Calculated properties

Task: estimate the PBE+D3(BJ) result for a freestanding sheet of Sc2SeTe2 (two layers, parallel, Te over Se).
Answer: computed band gap 0.43 eV

Q: What does PBEsol give for MnCoAs4 in P2/m?
A: The computed band gap is 0.00 eV.

Q: What does HSE06@PBE give for a freestanding sheet of InS (two layers, turned 180°, S over S)?
A: The computed band gap is 2.34 eV.

Q: What does WC give for HfTiCN in C2/m (1 + 1 superlattice)?
A: The computed band gap is 0.00 eV.

Q: What does PBEsol give for Hf2WMoSi4 in Pmm2?
A: The computed band gap is 0.00 eV.

Task: estimate the GW (G0W0 from LDA) result for Sn2STe in Pm.
Answer: computed band gap 0.52 eV

Task: estimate the r²SCAN result for InGa3As2P2 in Pm.
Answer: computed band gap 0.91 eV

Q: What does HSE06 give for a freestanding sheet of GeBiSbTe4?
A: The computed band gap is 0.61 eV.

Q: What does LDA give for CoPt2Ni in Pmmm?
A: The computed band gap is 0.00 eV.

Task: estimate the optB86b-vdW result for a freestanding sheet of TaS2 (two layers, turned 180°, S over Ta).
Answer: computed band gap 0.00 eV

Task: estimate the HSE03 result for a freestanding sheet of SnSiCS (two layers, parallel, Sn over Sn).
Answer: computed band gap 0.17 eV

Q: What does HSE06@PBE give for InBN2 in P3m1?
A: The computed band gap is 1.83 eV.